Computed values

Task: estimate the PBE result for Sr2TiPbO6 (No. 38) (under 6 GPa pressure).
Answer: longest distance from Sr to its first shell of neighbours 2.923 Å and change in volume -5.666 %

Q: What does PBEsol give for AgPSe2 (No. 12) (remark: doubtful: the gap is so narrow that the bands may be crossed or inverted)?
A: The calculated band gap is 0.07 eV.

Task: estimate the r2SCAN result for calcite-type gallium borate (+3% biaxial strain in (10-10), no Poisson relaxation).
Answer: electron effective mass 0.51 m_e

Q: What does PBE+D3(BJ) give for ZrTiS2Se2 (No. 156) ((0001) biaxial strain, ε = -3%)?
A: The strain normal to the (0001) plane is 1.964 %.

Task: estimate the PBE+D3(BJ) result for SrH4O3 (No. 26) ((100) biaxial strain, ε = +0.8%).
Answer: longest distance from H to its first shell of neighbours 1.016 Å and strain normal to the (100) plane -0.480 %

Q: What does LDA give for ordered Mg0.5Hg0.5S (No. 160) (-1.6% axial strain in the [11-20] direction) (remark: without LO-TO splitting)?
A: The highest zone-center phonon is 346 cm-1.

Q: What does r2SCAN give for Ca3AsF3 (No. 221)?
A: The formation energy is -2.79 eV/atom.

Q: What does vdW-DF-cx give for PdAu (No. 166)?
A: The density of states within about 0.2 eV of the Fermi level is 0.609 states/eV per atom and the mean Fermi velocity is 5.316 10⁵ m/s.

Q: What does r2SCAN give for cubic CsPbBr3 (Pm-3m) (+3% uniaxial strain along [110]) (remark: without LO-TO splitting)?
A: The highest zone-center phonon is 92 cm-1.

Q: What does RPBE give for AgSe (No. 225) (remark: doubtful)?
A: The density of states within about 0.4 eV of the Fermi level is 0.476 states/eV per atom.

Task: estimate the GFN1-xTB (tight binding) result for ordered W0.25Mo0.75S2 (No. 44) (+1.5% axial strain in the [100] direction) (remark: doubtful).
Answer: hole mass (harmonic mean over directions) 1.230 m_e

Task: estimate the PBE+D3(BJ) result for BiSb3Se4Te2 (Pm) (-1.5% biaxial strain in the (001) plane).
Answer: longest distance from Se to its first shell of neighbours 2.914 Å and strain normal to the (001) plane 1.675 %